DFT results

Formula	Symmetry	System	Theory	Remark	Calculated band gap [eV]	expt.
monoclinic Mg<sub>4</sub>Zn<sub>3</sub>CdSe<sub>8</sub>	C2, monoclinic	-	GGA-PBEsol	-	1.74	-
Al3NiRu	P3m1	-	MS0	-	0.00	-
cubic Cr<sub>2</sub>AgS<sub>4</sub>	Fd-3m, cubic	ferromagnetic alignment	AM05	-	0.00	-
trigonal TaW<sub>3</sub>SSe<sub>7</sub>	P3m1, trigonal	[11-20] axis strained uniaxially by -0.5%	r²SCAN+rVV10	-	0.00	-
CrAu3	P63/mmc	spins up-up-down-down	optB86b-vdW	-	0.00	-
Ti2AlC MAX phase	P63/mmc	+1.5% biaxial strain in the (10-10) plane	AM05	-	0.00	unstrained Ti2AlC (MAX phase, P63/mmc): band gap = 0 eV (a metal, no gap)
orthorhombic MgVO<sub>3</sub>	Cmcm, orthorhombic	(010) in-plane biaxial strain of -3%	DSH	-	6.82	-
tetragonal MnNi<sub>5</sub>Ga<sub>4</sub>	P4/mmm, tetragonal	fixed MnNi<sub>5</sub>Al<sub>4</sub> cell	mBEEF	-	0.00	-
hexagonal V<sub>5</sub>Ge<sub>3</sub>	P6<sub>3</sub>/mcm, hexagonal	-	MS-PBEl	doubtful	0.00	V5Ge3 (I4/mcm): band gap = 0 eV (metallic, no gap)
trigonal CaMgZn<sub>2</sub>Al<sub>2</sub>	P-3m1, trigonal	-	HSEsol	-	0.00	-
rhombohedral CS<sub>14</sub>	R-3m, rhombohedral	8 GPa	HSE06+D3	-	3.09	-
cubic MgMn<sub>3</sub>Te<sub>4</sub>	P-43m, cubic	-	HSE	not the ground state	1.82	-
inverse perovskite Sr<sub>3</sub>GeO	Pnma, orthorhombic	6 GPa	r²SCAN	-	0.43	-
monoclinic Ni<sub>3</sub>Sn<sub>4</sub>	C2/m, monoclinic	-3.6% strain along the [100] axis, no transverse cell relaxation	HSE	-	0.00	unstrained Ni3Sn4 (C2/m): band gap = 0 eV (metallic, no gap)
orthorhombic Ba<sub>2</sub>Pd<sub>2</sub>Al	Fdd2, orthorhombic	-	rev-vdW-DF2	-	0.00	-
orthorhombic lithium trisilicate (Li<sub>2</sub>Si<sub>3</sub>O<sub>7</sub>)	Pbcm, orthorhombic	+1.6% strain along the [100] axis, no transverse cell relaxation	LDA	-	5.29	-
NbW2Mo8	C2/m	-1.6% biaxial strain in the (010) plane	HSE03	-	0.00	-
rhombohedral Pb<sub>3</sub>ZnSTe<sub>3</sub>	R3m, rhombohedral	fixed Hg<sub>3</sub>ZnSTe<sub>3</sub> cell	vdW-DF-cx	-	0.00	-
Cu2SiSe3	Cc	-	rVV10	-	0.28	-
cubic CsRbNaYCl<sub>6</sub>	F-43m, cubic	-	GW (G0W0 from PBE)	-	7.69	-
trigonal MgCd<sub>4</sub>Zn<sub>3</sub>S<sub>8</sub>	P3m1, trigonal	[0001] axis strained uniaxially by -0.8%	r²SCAN	-	1.80	-
monoclinic Sr<sub>2</sub>Ni<sub>3</sub>O<sub>8</sub>	C2/m, monoclinic	-	HSE	-	2.26	-
Ti6CoCu	I4/mmm	-	HSE	-	0.00	-
Bi1 Cu2 Te4 Y1	P2/m	-	GW (G0W0 from HSE06)	-	1.82	-